Computed values

crystal & symmetry & case & functional & average volume per atom [Å3/atom] \\
\hline
Zr6PdSe2 & P-62m & at 5 GPa & r2SCAN & 19.4 \\
NaZnP & P-6m2 & - & r2SCAN+D3(BJ)+SOC & 20.0 \\
Cd₆ZnS₂Se₅ & R3m & biaxially strained by -3.6% in the (0001) plane & Stillinger-Weber (force field) & 24.8 \\
Mg2PtO4 & Cmmm & - & MACE-MPA-0 (machine-learned potential) & 11.5 \\